Calculated properties

Task: estimate the r2SCAN on HSE06 geometries result for aluminum-site ruthenium in corundum (Al2O3) (charge +2, spin 3/2, about C3 symmetry, nucleus: Ru with 6 O at 1.89 to 1.96 Å, part of the defect and with the most spin) (remark: transition-metal guests' couplings missed their lab check; the orbital term is left out, and may be large).
Answer: ¹⁰¹Ru isotropic hyperfine constant 66.0 MHz and axial component b of the ¹⁰¹Ru hyperfine tensor (A∥ = A_iso + 2b) -0.24 MHz